Calculated properties

Calculations on a neutral Si vacancy (site 10 of 11) in Ge3Si11 (Cm) (56-atom cell, Ge-rich) with PBEsol yield a formation energy E_f of 3.39 eV.
Calculations on the neutral point defect Sc_In (site 1 of 3) in ordered Sc0.5In0.5N (Pmm2, #25) (24-atom supercell, referenced to the pure elements) with MACE-MPA-0 (machine-learned potential) yield a formation energy E_f of -4.53 eV.
With r2SCAN+D3(BJ), we obtain for the neutral point defect V_O in rutile GeO2 (P4_2/mnm, #136) (Ge-rich case, periodic cell with 48 atoms) a formation energy E_f of 2.40 eV.
Calculations on the neutral point defect Si_Ge (site 1 of 2) in ordered Ge0.75Si0.25O2 (C2, #5) (24-atom supercell, referenced to the pure elements) with PBE+D3(BJ) (remark: doubtful: it includes the strain energy of another functional's geometry) yield a formation energy E_f of -3.33 eV.